Computed values

We ran r²SCAN on Ba2NiWO6 (Fm-3m) and found that its K_0 is 145 GPa. When Ga4TeSe2S (P3m1) is calculated with PET-MAD-S 1.6+D3(BJ) (machine-learned potential), the K_0 is 31 GPa. We ran DFT-LDA on cubic ordered Ge₀.₁₂₅Si₀.₈₇₅ (P4̄3m) and found that its K_0 is 94 GPa. When LaScP (I4/mmm) is calculated with PET-OMAD-S (machine-learned potential), the K_0 is 74 GPa. When cubic TiAgCu₂ (Fm3̄m) is calculated with PET-OMat-S (machine-learned potential), the K_0 is 129 GPa. When GaAlSb2 (R3m) is calculated with PET-OMat-S (machine-learned potential), the K_0 is 48 GPa. We ran MACE-MPA-0 (machine-learned potential) on tetragonal ZrVCN (P4/mmm) and found that its K_0 is 266 GPa. When tetragonal SnSi₆C₇ (I4̄m2) is calculated with PET-OMat-S (machine-learned potential), the K_0 is 192 GPa.